The ligand transfer F* + CF3COOH → CF3COO* + HF, which hands CF3COO to a top Si atom (originally bonded to 3 O and 1 F) on α-cristobalite SiO2(101) with an F coverage of 4.9 nm⁻² (A = 1.63 nm² per surface cell) was studied in RPBE//r²SCAN+rVV10 (remark: r2SCAN+rVV10 missed its lab check on barriers), where its activation energy E_a, referenced to the adsorbed state equals 1.31 eV, its E_TS − E_separated reactants equals 1.49 eV, its reverse activation energy from the adsorbed products equals 0.05 eV and its overall energy barrier, desorption included (largest energy rise from any state to any later state) equals 1.49 eV.

The reaction N-AlMe2* + NH2 → N-AlMe(CH2)* + NH3 (hydrogen abstraction by a radical; following N-H* + AlMe3 → N-AlMe2* + CH4; the grafted Al is bonded to one N and one NH2 of the surface) on AlN(10-10), with one NH2 on each top Al and one H on each top N (0.93 nm² cell) was studied in r²SCAN+rVV10 (remark: not checked against measurements), where its forward barrier from the adsorbed state equals 0.32 eV.

The reaction H2(g) + C2H5* → H* + C2H6(g) (exchange with a surface group; the molecule's H atom bonds to the surface group's C atom, and the rest of the molecule stays on the surface) at a surface In atom on otherwise clean InN(11-20) surface (N-H at a neighbouring site, 1.40 nm² periodic surface cell) was studied in HSE06-D3(BJ)//r²SCAN+rVV10 (remark: not checked against measurements), where its E_a (relative to the adsorbed state) equals 1.54 eV, its E_TS − E(separated reactants) equals 1.36 eV, its reverse activation energy from the adsorbed products equals 1.97 eV and its overall activation energy, largest rise from any state to a later one, with desorption included equals 1.54 eV.

Within r²SCAN+rVV10, the etch step (*As)2(*AsH)InBr → the surface without it + InBr(g) (InBr leaving; once the site has reacted with 1 HBr) on clean (110) surface of InAs (A = 1.57 nm² per surface cell) (remark: not checked against measurements; the products lie above the transition state; the saddle covers only part of the step) is found to have an activation energy E_a of 2.25 eV and an overall energy barrier, desorption included (largest energy rise from any state to any later state) of 2.71 eV.

Within RPBE//r²SCAN+rVV10, the reaction H2O(g) → OH* + H* (dissociative adsorption; OH goes to the Sn atom and H to the Ge atom) at neighbouring atoms of two dimers in one row (bare Ge and bare Sn) on clean (001) surface of germanium with 2×1 periodicity (lateral cell area of 2.56 nm²) (remark: r2SCAN+rVV10 missed its lab check on barriers) is found to have an E_a (relative to the adsorbed state) of 0.95 eV, an E_TS − E(separated reactants) of 0.74 eV and a backward reaction barrier of 0.89 eV.

The reaction O-TaCl4* + H2O → O-TaCl3(OH)* + HCl (co-reactant's ligand exchange; following O-H* + TaCl5 → O-TaCl4* + HCl; the grafted Ta is bonded to one O of the surface; one surface proton has also moved) on a-Ta2O5 (4.7 OH/nm²) (lateral cell size 1.27 nm²) was studied in RPBE//r²SCAN+rVV10 (remark: r2SCAN+rVV10 missed its lab check on barriers; one patch of a glass that a learned potential made; the barrier may be largely the molecule's release from another site; the reference surface relaxed to a lower form), where its forward barrier from the adsorbed state equals 0.59 eV, its barrier height measured from the separated reactants equals 0.20 eV, its reverse activation energy relative to the adsorbed products equals 0.19 eV and its overall activation energy (maximum energy increase from any state to any later state, including desorption) equals 0.68 eV.

The ligand transfer F* + BCl3 → Cl* + BFCl2, which hands Cl to a top Al atom (originally bonded to 2 O and 2 F) on F-terminated α-Al2O3(0001) (10.2 F/nm²) (A = 1.37 nm² per surface cell) was studied in ωB97M-V//r²SCAN+rVV10 (remark: r2SCAN+rVV10 missed its lab check on barriers; a lower path may exist; the starting site has a lower form), where its activation energy E_a, referenced to the adsorbed state equals 0.07 eV, its E_TS − E_separated reactants equals -0.45 eV and its reverse activation energy from the adsorbed products equals 0.36 eV.

Within RPBE//r²SCAN+rVV10, the etch step (*N)2(*NH)Si(OH) + H2O(g) + NH3(g) → (*N)2Si(OH)2···*NH2 + NH3(g) (H2O adding across the Si-N back bond (to *NH), with NH3 as the proton's relay) on (0001) face of beta-Si3N4 carrying 6.0 NH2 and 6.0 NH groups per square nanometer (1.50 nm² slab model) (remark: r2SCAN+rVV10 missed its lab check on barriers; a higher saddle may lie on the way; a lower path may exist; the saddle covers only a later part of the step) is found to have a forward barrier from the adsorbed state of 3.36 eV and an energy of the transition state with respect to the infinitely separated reactants of 2.99 eV.

The reaction Ga(CH3)3(g) → Ga(CH3)2* + CH3* (dissociative adsorption; Ga(CH3)2 goes to the N atom and CH3 to the Ga atom) at two bonded surface atoms (bare Ga and bare N) on clean GaN(10-10) surface under −1.5% in-plane strain (lateral cell area of 1.28 nm²) was studied in r²SCAN+rVV10 (remark: this method missed its lab check on barriers; no saddle was found; the barrier from the intact adsorbed state is unknown), where its forward barrier from the beginning of the reaction path equals 0.00 eV.

The etch step XeF2(g) → F (on 1 C) + XeF (on 1 C) (XeF2 breaking its Xe-F bond) on bare diamond(100) with symmetric dimers (2×1) (1.01 nm² slab model) was studied in r²SCAN+rVV10 (remark: not checked against measurements; r2SCAN+rVV10's magnetism here may be an artefact), where its forward barrier from the adsorbed state equals 0.11 eV, its energy of the transition state with respect to the infinitely separated reactants equals -0.27 eV, its ΔE‡_rev equals 2.58 eV and its ΔE‡_overall (maximum of E_j − E_i with state j after state i) equals 0.11 eV.

Within r²SCAN+rVV10, the reaction In(CH3)3(g) → In(CH3)2* + CH3* (dissociative adsorption; the two halves go to the two atoms of one dimer) at whichever two nearby dimer atoms give the lowest path (bare Ge and bare Ge) on clean (001) surface of germanium with 2×1 periodicity (lateral cell area of 2.56 nm²) (remark: this method missed its lab check on barriers; no saddle was found) is found to have a forward barrier from the beginning of the reaction path of 0.00 eV.

Within r²SCAN+rVV10, the etch step ClF(g) → Cl (on the site's neighbour Si and a further Si) + F (on the site's own Si), with the surface's Si-Si parted, and Si-Cl formed (the first reaction of ClF near the Si-Si dimer bond of (*Si)2(*SiCl)SiCl) on (2×1)-reconstructed Si(100) surface with each dimer atom capped by a single Cl (1.18 nm² slab model) (remark: this method missed its lab check on barriers; a state is metallic, and so sensitive to the k-mesh; another bond may react more easily) is found to have a forward barrier from the adsorbed state of 0.56 eV, an energy of the transition state with respect to the infinitely separated reactants of 0.35 eV and a ΔE‡_overall (maximum of E_j − E_i with state j after state i) of 0.56 eV.

Within HSE06-D3(BJ)//r²SCAN+rVV10, the etch step *OH + *OH → *O + H2O(g) (H2O forming from OH and a neighbouring OH; once the site has reacted with 2 HCl) on clean rutile SnO2(110) surface (1.29 nm² slab model) (remark: not checked against measurements; sensitive to the slab's thickness; the initial surface may have a lower form) is found to have an activation barrier of 2.34 eV and a reverse activation energy relative to the adsorbed products of 0.67 eV.

The reaction Si (second layer) + Ge (top layer) → Si (top layer) + Ge (second layer) (direct exchange between the top two layers; the two bonded atoms swap places directly, with no adatom or vacancy to help) on clean Si(001)-2×1, with its top layer of Ge (2.36 nm² cell) was studied in rev-vdW-DF2//r²SCAN+rVV10 (remark: not checked against measurements), where its activation energy (largest minimum-to-saddle rise) equals 1.45 eV and its E_a,rev (largest minimum-to-saddle rise) equals 1.07 eV.

The reaction Hf-O + NH3 → Hf-NH2 + H-O of one molecule with one Hf-O bond in HfAl2O5 (amorphous) (at the bond with the most stable TS found) was studied in r²SCAN on r²SCAN+rVV10 geometries (remark: barely checked against measurements; a learned potential made the glass; probably about 0.2 eV too low, to judge by coupled cluster on molecules; the search is unsure in glasses with a metal; the molecule may have easier ways to react; the attacked bond doesn't fully break; a higher saddle may lie on the way), where its transition-state energy above the molecule's lowest state beside the bond equals 0.47 eV.

The reaction Si-C + H2S → Si-SH + H-C of one molecule with one Si-C bond in Si40O40N18C10H14 model of amorphous SiOCN with 11 at.% hydrogen (at the bond with the most stable TS found) was studied in rev-vdW-DF2 on r²SCAN+rVV10 geometries (remark: barely checked against measurements; the glass is a bond-switching model; probably about 0.2 eV too low, to judge by coupled cluster on molecules), where its transition-state energy above the molecule's lowest state beside the bond equals 1.06 eV.

The reaction TiCl4 → TiCl3* + Cl* (dissociative adsorption) on adsorbate-free TiN(100) (lateral cell area of 1.16 nm²) was studied in RPBE//r²SCAN+rVV10 (remark: r2SCAN+rVV10 missed its lab check on barriers; a structure isn't fully relaxed), where its E_a (relative to the adsorbed state) equals 1.14 eV, its E_TS − E(separated reactants) equals -0.94 eV and its backward reaction barrier equals 0.25 eV.

Within r²SCAN+rVV10, the reaction Ga(CH3)3(g) → Ga(CH3)2* + CH3* (dissociative adsorption; Ga(CH3)2 goes to the As atom and CH3 to the Ga atom) at two bonded surface atoms (bare Ga and bare As) on clean GaAs(110) surface under −1.5% in-plane strain (lateral cell area of 1.31 nm²) (remark: this method missed its lab check on barriers; no saddle was found; the barrier from the intact adsorbed state is unknown) is found to have a forward barrier from the beginning of the reaction path of 0.00 eV.

The ligand transfer F* + CCl4 → Cl* + CFCl3, which hands Cl to a top Hf atom (originally bonded to 6 F) on a-HfF4 (A = 1.39 nm² per surface cell) was studied in ωB97M-V//r²SCAN+rVV10 (remark: r2SCAN+rVV10 missed its lab check on barriers; one site of one small amorphous model; the saddle may be that of another motion), where its activation energy E_a, referenced to the adsorbed state equals 0.73 eV, its E_TS − E_separated reactants equals 0.24 eV, its reverse activation energy from the adsorbed products equals 0.55 eV and its overall energy barrier, desorption included (largest energy rise from any state to any later state) equals 0.73 eV.

The ligand transfer O* + SiF4 → O-SiF3* + F*, which hands F to a top Hf atom (originally bonded to 6 O) on clean m-HfO2(-111) (A = 1.31 nm² per surface cell) was studied in RPBE//r²SCAN+rVV10 (remark: not checked against measurements; a higher saddle may lie on the way; the saddle covers only a later part of the step), where its activation energy E_a, referenced to the adsorbed state equals -0.02 eV and its E_TS − E_separated reactants equals -0.50 eV.

The reaction Ga(CH3)3(g) → Ga(CH3)2* + CH3* (dissociative adsorption; Ga(CH3)2 goes to the N atom and CH3 to the Ga atom) at two bonded surface atoms (bare Ga and bare N) on clean (10-10) surface of In0.25Ga0.75N (lateral cell area of 1.39 nm²) was studied in ωB97M-V//r²SCAN+rVV10 (remark: r2SCAN+rVV10 missed its lab check on barriers; a barrierless path may exist; one random arrangement of the alloy; the saddle may be that of another motion), where its E_a (relative to the adsorbed state) equals 0.06 eV, its E_TS − E(separated reactants) equals -1.82 eV and its backward reaction barrier equals 0.81 eV.

Within r²SCAN+rVV10, the reaction Nb-O + CH3OH → Nb-OCH3 + H-O of one molecule with one Nb-O bond in Nb2O5 (amorphous) (a single typical 2.15 Å bond between the attacked Nb (bound to 6 O) and the leaving O (bound to 3 Nb, angles to the bond 118° and 131°)) (remark: barely checked against measurements; a learned potential made the glass; other bonds change too; probably about 0.2 eV too low, to judge by coupled cluster on molecules; the search is unsure in glasses with a metal; includes the molecule's move from another atom, where it may react more easily; the attacked bond doesn't fully break) is found to have a transition-state energy above the molecule's lowest state beside the bond of 1.44 eV.

Within r²SCAN on r²SCAN+rVV10 geometries, the reaction Ga-O + CH3OH → Ga-OCH3 + H-O of one molecule with one Ga-O bond in InGaZnO4 (amorphous) (for cleavage of an individual 1.91 Å Ga–O bond chosen for a low-lying transition state, target Ga bearing 5 O, departing O shared by 2 Ga and 1 In at 104° and 105° to that bond) (remark: barely checked against measurements; a learned potential made the glass; other bonds change too; probably about 0.2 eV too low, to judge by coupled cluster on molecules; the search is unsure in glasses with a metal; includes the molecule's move from another atom, where it may react more easily) is found to have a transition-state energy above the molecule's lowest state beside the bond of 0.21 eV.

The reaction OH* + MeOH → OMe* + H2O (surface group's replacement) on hydroxylated wurtzite ZnO(0001), with 5.6 bridging OH per nm² (1.08 nm² cell) was studied in RPBE//r²SCAN+rVV10 (remark: not checked against measurements; a barrierless path may exist; the polar slab has an unscreened field; the product isn't quite the equation's; the saddle may be that of another motion), where its E_a (relative to the adsorbed state) equals 0.00 eV, its E_TS − E(separated reactants) equals -0.24 eV, its reverse activation energy from the adsorbed products equals 0.36 eV and its overall activation energy, largest rise from any state to a later one, with desorption included equals 0.75 eV.

The etch step COF2(g) → COF (on 1 O and 1 Ti) + F (on 1 Ti) (COF2 breaking its C-F bond) on clean anatase TiO2 (001) slab (A = 1.28 nm² per surface cell) was studied in ωB97M-V//r²SCAN+rVV10 (remark: not checked against measurements; a barrierless path may exist; a higher saddle may lie on the way; the path starts from an adduct; the saddle covers only a later part of the step; the surface is metastable, as it has a lower form), where its activation energy E_a, referenced to the adsorbed state equals 0.55 eV and its E_TS − E_separated reactants equals -1.93 eV.

The reaction Hf-O + NH3 → Hf-NH2 + H-O of one molecule with one Hf-O bond in Hf2Si2O5N2 (amorphous) (attack on Hf bonded to 6 O, cleaving one 1.96 Å bond to O that bridges 2 Hf at 147°, site chosen for low product energy) was studied in PBE0-D3(BJ) on r²SCAN+rVV10 geometries (remark: barely checked against measurements; a learned potential made the glass; other bonds change too; probably about 0.2 eV too low, to judge by coupled cluster on molecules; the search is unsure in glasses with a metal; includes the molecule's move from another atom, where it may react more easily; the attacked bond doesn't fully break), where its transition-state energy above the molecule's lowest state beside the bond equals 1.27 eV.

Within HSE06-D3(BJ)//r²SCAN+rVV10, the reaction N2(g) → N2* (addition to dangling bonds; one N atom bonds to each site) at two neighbouring top atoms (bare Si and bare Si) on 4H-SiC (0001) surface with the remaining sites H-covered (lateral cell area of 0.98 nm²) (remark: r2SCAN+rVV10 missed its lab check on barriers; a spin crossing wasn't calculated; its electronic state is in doubt) is found to have an activation energy (largest minimum-to-saddle rise) of 0.13 eV.

The reaction Ga (adatom) + Si (top layer) → Ga (top layer) + Si (adatom) (an adatom's exchange into the top layer) on clean Si0.75Ge0.25(001)-(2×1) surface, pseudomorphically strained to Si (−1.0% strain) (lateral cell area of 2.36 nm²) was studied in RPBE//r²SCAN+rVV10 (remark: not checked against measurements; a bare dimer is flat rather than buckled in some state; its electronic state is in doubt; one random arrangement of the alloy), where its reaction barrier equals 1.50 eV and its backward reaction barrier equals 0.81 eV.

Within rev-vdW-DF2//r²SCAN+rVV10, the reaction O-AlMe(OiPr)* + H2O → O-Al(OH)(OiPr)* + CH4 (co-reactant's ligand exchange; following O-H* + AlMe2(OiPr) → O-AlMe(OiPr)* + CH4; the grafted Al is bonded to one O and one OH of the surface) on hydroxylated hexagonal-phase La2O3 (0001) (OH coverage = 10.0 nm⁻²) (lateral cell area of 1.20 nm²) (remark: r2SCAN+rVV10 missed its lab check on barriers) is found to have an E_a (relative to the adsorbed state) of 1.12 eV, an E_TS − E(separated reactants) of 0.43 eV and a reverse activation energy from the adsorbed products of 2.16 eV.

The reaction AsH2C(CH3)3(g) + Cl* → AsHC(CH3)3* + HCl(g) (exchange with a surface group; the molecule's H atom bonds to the surface group's Cl atom, and the rest of the molecule stays on the surface) at a surface In atom on otherwise clean InP(111)A-2×2 (a neighbouring P bears H, 1.80 nm² cell) was studied in RPBE//r²SCAN+rVV10 (remark: not checked against measurements), where its E_a (relative to the adsorbed state) equals 1.26 eV, its E_TS − E(separated reactants) equals 1.18 eV, its reverse activation energy from the adsorbed products equals 0.00 eV and its overall activation energy, largest rise from any state to a later one, with desorption included equals 1.26 eV.